DFT results

Sn₃Rh₄Nd₂(150) slab [Cmce] / r2SCAN / work function: 3.76 eV